DFT results

## clean Ge(001)-(2×1) under −3.0% biaxial strain, reaction Si2H6(g) → SiH3* + SiH3* (dissociative adsorption; the two halves go to the two atoms of one dimer) at whichever two nearby dimer atoms give the lowest path (bare Ge and bare Ge), 2.41 nm² cell
r2SCAN+rVV10 results
TS bond distance Si-Ge, shorter of the two bonds formed in the reaction: 2.53 Å
TS bond distance Si-Ge, longer of the two bonds formed in the reaction: 2.66 Å
R(Si-Si) in the transition-state geometry, bond broken: 2.58 Å
lower bound on ν‡ (imaginary mode, absolute value): 187 1/cm